When substitutional Cl on Si sites at the (110) twin boundary of MnP-type NiSi (substituted for the most compressed Si atom, one solute atom per 0.68 nm² of grain boundary) is calculated with r²SCAN (remark: not checked against measurements), the solute segregation energy, referenced to a substitutional site in bulk NiSi (negative values favour segregation) is -0.16 eV.

We ran rev-vdW-DF2//r2SCAN+rVV10 on monolayer MoS₂ with 5.7 S per nm² replaced by O (lateral cell area of 1.40 nm²) and found that its vacuum level shift relative to the unmodified surface, referenced to the electrostatic potential deep in the slab is 0.61 eV.

We ran harmonic transition-state theory on RPBE//rev-vdW-DF2 on the reaction BH* → B* + H* on Mo(111) and found that its log10 of the forward rate constant in s⁻¹ at 200 °C is 7.6, its log10 of the forward rate constant in s⁻¹ at 300 °C is 8.5, its log10 of the forward rate constant in s⁻¹ at 400 °C is 9.0 and its common logarithm of the rate constant of the back reaction in s⁻¹ per site, at 300 °C and unit coverages is 8.4.

We ran GGA-PBEsol on wurtzite Al₀.₇₅Sc₀.₂₅N co-doped with Ca (4.17% of cation sites) and Hf (4.17% of cation sites) (zero external stress, random alloy modelled by one Al₃₂Sc₁₂Hf₂Ca₂N₄₈ SQS) and found that its stiffened longitudinal acoustic velocity along c is 8.22 km s⁻¹.